Task: estimate the r2SCAN and r2SCAN+rVV10 result for PdK2Se2 (Immm).
Answer: electronic permittivity 5.92, ionic permittivity 3.12, refractive index 2.43, birefringence 1.091, reflectance below the gap 0.174 and electronic polarisability 19.6 Å³ per formula unit

Q: What does hybrid DFT (HSE06) give for double perovskite IrLa2NaO6?
A: The electronic permittivity is 4.81, the refractive index is 2.19, the birefringence is 0.127, the reflectance below the gap is 0.140 and the electronic polarisability is 17.9 Å³ per formula unit.